Calculated properties

Task: estimate the CCSD(T)//ωB97X-D3(BJ) result for the gas-phase ligand exchange SnH(CH3)3 + AlH3 → SnH2(CH3)2 + AlH2(CH3) (remark: not checked against measurements; its basis overbinds saddles with such heavy atoms, so the barrier is probably too low).
Answer: activation enthalpy at 298 K (from separated reactants, singlet path) 26.3 kJ/mol